- CoCuSi2 (Pmc2_1): GGA-PBEsol a 3.331 Å, b lattice parameter 5.670 Å, unit cell dimension c 5.194 Å, theoretical density 6.049 g/cm³, mean distance to the closest neighbouring atom 2.283 Å, shortest interatomic distance 2.247 Å